According to PBEsol, antiperovskite La$_3$AlC (applied [110]–[001] shear of +1.2%) has a mean distance to the nearest neighbour of 2.777 Å, a shortest distance from C to its first shell of neighbours of 2.567 Å and a longest distance from C to its first shell of neighbours of 2.567 Å.